formula  space group  functional  result
WTa₂Te₆  C2/m  r2SCAN+rVV10  elastic constant (C11) 42.8 GPa; elastic constant (C12) 22.3 GPa; elastic constant (C13) 25.9 GPa; elastic constant (C22) 124 GPa; elastic constant (C23) 19.8 GPa; elastic constant (C33) 116 GPa
AgFe₄Hf₅  P4/mmm  r2SCAN meta-GGA  resistivity times mean free path along worst axis 49.5 ×10⁻¹⁶ Ω m²
InCsGeCl₆  P312  r2SCAN+rVV10  volume 34 Å³/atom
ZnTi₂HfN  P4/mmm  r2SCAN meta-GGA  permittivity at 633 nm (ε1) 7.3; permittivity at 633 nm (ε2) 21
ScAu₂NiO₆  C2/c  r2SCAN+U  elastic constant (C44) 15.3 GPa; elastic constant (C55) 48.2 GPa; elastic constant (C66) 56.4 GPa; elastic constant (C15) 53.3 GPa; elastic constant (C25) 4.9 GPa; elastic constant (C35) -1.9 GPa
Al₂Pt₇CaBa₂  R3̄m  r2SCAN meta-GGA  states at Fermi level with spin-orbit coupling 0.36 per eV per atom
HgGe₂I₄  R3̄m  r2SCAN+rVV10 shifted to the HSE06 gap  refractive index at long wavelengths 2.80; electronic permittivity 7.85; refractive index at 589 nm 3.17; birefringence at long wavelengths 0.053; birefringence at 589 nm 0.102; onset of direct absorption at 1 per μm 2.62 eV
NpLi₂NaI₆  R3  HSE06 hybrid DFT  calculated least direct gap 3.54 eV
RuVNb₁₄  P4/mmm  r2SCAN meta-GGA  mean Bader charge (Nb) 0.08 e; mean Bader charge (V) 0.25 e; mean Bader charge (Ru) -1.44 e
Nb₄Li₂O₁₁  C2/m  r2SCAN+rVV10 shifted to the HSE06 gap  onset of direct absorption at 1 per μm 4.33 eV; calculated onset above band gap 0.14 eV; onset of direct absorption at 10 per μm 5.09 eV; direct absorption at 589 nm 0.00 per μm; efficiency of an ideal solar cell 0.5 μm thick by direct absorption 0.0 %
Ni3Pd3S8  R-3m  r2SCAN meta-GGA  bulk modulus 115 GPa
MnSr₂SbO₆  I4/m  r2SCAN+U  energy above hull 0.0 meV/atom; density 5.95 g/cm³; formation energy with spin-orbit coupling -2.530 eV/atom